First-principles data

At the LAK + Boltzmann transport with a constant mean free path level, Mn5Si3-type Zr5Si3 (#193) (crystal structure from r2SCAN) (remark: not checked against measurements) shows a three-axis-averaged transverse orbital Δρ/ρ(0) at Bℓ = 100 T nm (ℓ the mean free path) of 1.5 %, a three-axis-averaged transverse orbital Δρ/ρ(0) at Bℓ = 1000 T nm (ℓ the mean free path) of 35 %, an orbital Δρ∥/ρ0 averaged over three axes at Bℓ = 100 T·nm of 0.48 % and an orbital Δρ∥/ρ0 averaged over three axes at Bℓ = 1000 T·nm of 9.2 %.

According to r2SCAN + Boltzmann transport with a constant mean free path, beta-copper(II) selenide (r²SCAN geometry, a < b < c setting) (remark: not checked against measurements) has a three-axis-averaged transverse orbital Δρ/ρ(0) at Bℓ = 100 T nm (ℓ the mean free path) of 0.87 %, a three-axis-averaged transverse orbital Δρ/ρ(0) at Bℓ = 1000 T nm (ℓ the mean free path) of 31 %, an orbital Δρ∥/ρ0 averaged over three axes at Bℓ = 100 T·nm of 0.51 % and an orbital Δρ∥/ρ0 averaged over three axes at Bℓ = 1000 T·nm of 6.6 %.